First-principles data

adsorbed WHO2Cl on W(110) was studied in rev-vdW-DF2 (remark: some starts fell apart, so it may be short-lived), where its longest W-O bond length in the adsorbate equals 1.93 angstrom.